Calculated properties

According to DFT (r2SCAN), Ni substituting for Si at the asymmetric 104° grain boundary (2 -3 5)/(-1 0 -1) in MnP-type NiSi (minimum-energy configuration among those tested, 6.33 antisite atoms/nm²) (remark: not checked against measurements; may depend on the cell's size) has a mean segregation energy E_seg per antisite atom referenced to a substitutional site in bulk NiSi (negative = favorable) of -1.32 eV.